Simulation summary

When trigonal potassium hexafluoropalladate(IV) (P-3m1, #164) is calculated with HISS, the calculated largest Eg near the Fermi energy is 5.465 eV and the calculated E_gap (HOMO-LUMO) is 5.465 eV.
When a neutral Ta antisite on the Mo site (next to 6 Se) in trigonal ordered TaMoSe2.5Te1.5 (P3m1, #156) (36-atom cell) is calculated with rVV10 (remark: doubtful), the total spin magnetic moment of the cell is 0.000 μ_B.